Computed values

Formula	Symmetry	Functional	Remark	Formation energy [eV per atom]	observed
Ga2Na2SSe3	P3m1, No. 156	SevenNet-0 (machine-learned potential)	doubtful: it includes the strain energy of another functional's geometry	-0.2	-
ordered In0.5Ga0.5P	P-4m2, No. 115	PBE	-	-0.3	-
MoReTe4	P-6m2, No. 187	PBE	doubtful: it includes the strain energy of another functional's geometry	0.1	-
AlSi2Se6	C222, No. 21	MACE-MPA-0 (machine-learned potential)	doubtful: it relaxed to a cell whose proportions differ from the given one's by over 8%	-0.3	-
manganese phosphorus trisulfide (MnPS3)	C2/m, No. 12	LDA	doubtful: it includes the strain energy of another functional's geometry	-0.4	-
CaLiP	P-62m, No. 189	PET-OMAD-S+D3(BJ) (machine-learned potential)	-	-1.1	-
Sn2CuAg5	Pm, No. 6	PBEsol	-	0.0	-
Cs2Pb2Cl3Br3	Pmm2	r2SCAN	-	-1.7	-
Pt4GeSi	C2/m	PET-OMat-S (machine-learned potential)	-	-0.6	-
YPb3	Pm-3m	r2SCAN	-	-0.4	formation enthalpy -112.1 kJ/mol (direct isoperibol calorimetry)
Cu2FeGeSe4	I-42m	PBEsol	-	-0.2	-
W2HfSi6	C222, No. 21	PBEsol	-	-0.4	-
GaInO3	C2/m, No. 12	rSCAN	-	-1.9	-
zinc-blende gallium phosphide	-	SCAN	-	-0.5	formation enthalpy -24.4 kcal/mol (sphalerite, 298 K, dissociation pressure)
RuNi2Sn	Fm-3m	MACE-MPA-0 (machine-learned potential)	-	0.1	-
Cr3Ho3GeSi5	Imm2, No. 44	PBE	-	-0.5	-
SnTa2CGe2	P3m1	r2SCAN+rVV10	doubtful: it includes the strain energy of another functional's geometry	0.4	-
ordered VSi0.75Ge0.25	Pmmm, No. 47	TPSS	doubtful: it includes the strain energy of another functional's geometry	-0.3	-
antifluorite sodium telluride	-	LDA	doubtful: it includes the strain energy of another functional's geometry	-0.9	formation enthalpy -343.2 kJ/mol
InGa5N6	R3, No. 146	r2SCAN	-	-0.5	-
Hf4Se3S5	Cm	PBEsol+D3(BJ)-ATM	-	-1.6	-
ordered Si0.5Ge0.5	P63/mmc, No. 194	MS2	doubtful: it includes the strain energy of another functional's geometry	0.5	-
Y3AgS3TeSe	P-6, No. 174	revPBE	doubtful: it includes the strain energy of another functional's geometry	-1.2	-
SnVN2	R-3m	PBE	-	-0.1	-